Simulation summary

ordered Ge0.5Si0.5O2 (space group #65), (010) face, 9.2 Å film by DFT (r2SCAN) → EA 5.16 eV